DFT results

Within r2SCAN+U, Ca3V2Si3O12 (P-1) is found to have a mean Bader charge (Ca) of 1.61 e, a mean Bader charge (V) of 2.01 e, a mean Bader charge (Si) of 3.30 e and a mean Bader charge (O) of -1.56 e.
Within r2SCAN+rVV10, K2IrBr4Cl2 (C2/m, monoclinic) is found to have a mean Bader charge (K) of 0.86 e, a mean Bader charge (Ir) of 0.98 e, a mean Bader charge (Br) of -0.43 e and a mean Bader charge (Cl) of -0.50 e.
Within r2SCAN, thiospinel NiRh2S4 is found to have a mean Bader charge (Ni) of 0.58 e, a mean Bader charge (Rh) of 0.60 e and a mean Bader charge (S) of -0.44 e.
La11Rh4Ag9 (Cmmm) was studied in r2SCAN, where its mean Bader charge (La) equals 1.32 e, its mean Bader charge (Rh) equals -1.32 e and its mean Bader charge (Ag) equals -1.02 e.
Within r2SCAN, Y3MgCu3 (Cmcm) is found to have a mean Bader charge (Y) of 1.46 e, a mean Bader charge (Mg) of 1.06 e and a mean Bader charge (Cu) of -1.81 e.
Within r2SCAN, Ta3V8Sn (P3m1, trigonal) is found to have a mean Bader charge (Ta) of 0.24 e, a mean Bader charge (V) of -0.01 e and a mean Bader charge (Sn) of -0.65 e.
Within r2SCAN+rVV10, Ba5Ga2Se8 (Cmce, orthorhombic) is found to have a mean Bader charge (Ba) of 1.45 e, a mean Bader charge (Ga) of 1.05 e and a mean Bader charge (Se) of -1.17 e.
Within r2SCAN, K2TiOS2 (C2/c, monoclinic) is found to have a mean Bader charge (K) of 0.83 e, a mean Bader charge (Ti) of 1.96 e, a mean Bader charge (O) of -1.14 e and a mean Bader charge (S) of -1.24 e.
Within r2SCAN, Ho3Cu4Si4 (Immm, orthorhombic) is found to have a mean Bader charge (Ho) of 1.56 e, a mean Bader charge (Cu) of -0.32 e and a mean Bader charge (Si) of -0.85 e.
Hf2Pd (I4/mmm, tetragonal) was studied in r2SCAN, where its mean Bader charge (Pd) equals -1.50 e.
Cs2S5O16 (P21, monoclinic) was studied in r2SCAN, where its mean Bader charge (Cs) equals 0.95 e, its mean Bader charge (S) equals 3.87 e and its mean Bader charge (O) equals -1.33 e.
Cs3Ca2NpSe6 (C2/m) was studied in r2SCAN+rVV10, where its mean Bader charge (Cs) equals 0.77 e, its mean Bader charge (Ca) equals 1.50 e, its mean Bader charge (Np) equals 1.92 e and its mean Bader charge (Se) equals -1.21 e.
Within r2SCAN, Na2CaPd2O6 (C2/m, monoclinic) is found to have a mean Bader charge (Na) of 0.88 e, a mean Bader charge (Ca) of 1.54 e, a mean Bader charge (Pd) of 1.40 e and a mean Bader charge (O) of -1.02 e.
ScTaNb4 (P-1, triclinic) was studied in r2SCAN, where its mean Bader charge (Sc) equals 1.28 e, its mean Bader charge (Ta) equals -0.27 e and its mean Bader charge (Nb) equals -0.25 e.
YNiZn2 (Cmcm, orthorhombic) was studied in r2SCAN, where its mean Bader charge (Y) equals 1.60 e, its mean Bader charge (Ni) equals -0.87 e and its mean Bader charge (Zn) equals -0.37 e.
UFe8Al4 (I4/mmm) was studied in r2SCAN, where its mean Bader charge (U) equals 1.28 e, its mean Bader charge (Fe) equals -0.56 e and its mean Bader charge (Al) equals 0.80 e.
Y2Cu3Zn (Fmmm, orthorhombic) was studied in r2SCAN, where its mean Bader charge (Y) equals 1.69 e, its mean Bader charge (Cu) equals -0.89 e and its mean Bader charge (Zn) equals -0.71 e.
Within r2SCAN, MgNiAl (Pnma, orthorhombic) is found to have a mean Bader charge (Mg) of 1.57 e, a mean Bader charge (Ni) of -2.78 e and a mean Bader charge (Al) of 1.21 e.
TaV2Al (P4/mmm, tetragonal) was studied in r2SCAN, where its mean Bader charge (Ta) equals -0.35 e, its mean Bader charge (V) equals 0.23 e and its mean Bader charge (Al) equals -0.10 e.
Within r2SCAN, briartite (Cu2FeGeS4) is found to have a mean Bader charge (Cu) of 0.55 e, a mean Bader charge (Fe) of 1.05 e, a mean Bader charge (Ge) of 1.32 e and a mean Bader charge (S) of -0.87 e.
CsGaSe2-mC64 was studied in r2SCAN+rVV10, where its mean Bader charge (Cs) equals 0.80 e, its mean Bader charge (Ga) equals 1.08 e and its mean Bader charge (Se) equals -0.94 e.
La4Rh7Sb6 (Im-3m) was studied in r2SCAN, where its mean Bader charge (La) equals 1.54 e, its mean Bader charge (Rh) equals -0.66 e and its mean Bader charge (Sb) equals -0.26 e.
La3TiP5 (P63/mcm, hexagonal) was studied in r2SCAN, where its mean Bader charge (La) equals 1.65 e, its mean Bader charge (Ti) equals 1.53 e and its mean Bader charge (P) equals -1.29 e.
Sc2MoGe2 (P4/mbm, tetragonal) was studied in r2SCAN, where its mean Bader charge (Sc) equals 1.53 e, its mean Bader charge (Mo) equals -0.30 e and its mean Bader charge (Ge) equals -1.38 e.